{"formula": "TaVGe", "sg": "P-62m", "xc": "LDA", "magnetic moment per atom [Bohr magnetons per atom]": 0.23}
{"formula": "Fe5PtCoNi3", "sg": "P4mm", "case": "ε_biax = +1.6% in the (001) plane", "xc": "GGA-PBEsol", "magnetic moment per atom [Bohr magnetons per atom]": 1.72}
{"formula": "Na3MnCl5", "sg": "I4/mcm", "xc": "GGA-PBEsol", "magnetic moment per atom [Bohr magnetons per atom]": 0.56}
{"formula": "FeIr4Mg3", "sg": "P4/mmm", "xc": "HSE", "magnetic moment per atom [Bohr magnetons per atom]": 0.52}
{"formula": "tetragonal bilayer Ruddlesden–Popper La3Ni2O7", "xc": "GGA-PBEsol", "magnetic moment per atom [Bohr magnetons per atom]": 0.05}
{"formula": "double perovskite Ba2MnMoO6", "sg": "Fm-3m", "xc": "MS2", "magnetic moment per atom [Bohr magnetons per atom]": 0.50}
{"formula": "CoNi2In3", "sg": "P-3m1", "xc": "AM05", "magnetic moment per atom [Bohr magnetons per atom]": 0.06}
{"formula": "CuS2O7", "sg": "P-1", "case": "at the lattice parameters of CdS2O7", "xc": "GGA-PBEsol", "remark": "doubtful", "magnetic moment per atom [Bohr magnetons per atom]": 0.10}
{"formula": "Co3AuSn2", "sg": "P-3m1", "case": "AFM, alternating (11-20) planes", "xc": "GGA-PBEsol", "magnetic moment per atom [Bohr magnetons per atom]": 0.00}
{"formula": "FePdSb", "sg": "P4/nmm", "case": "parallel magnetic moments", "xc": "LDA", "magnetic moment per atom [Bohr magnetons per atom]": 0.63}
{"formula": "Mn3Sn2", "sg": "Pnma", "case": "+3.6% shear, axes [100] and [010]", "xc": "GGA-PBEsol", "magnetic moment per atom [Bohr magnetons per atom]": 1.31}
{"formula": "SmYCo", "sg": "Immm", "case": "ε_biax = +0.5% in the (100) plane", "xc": "GGA-PBEsol", "remark": "doubtful", "magnetic moment per atom [Bohr magnetons per atom]": 1.99}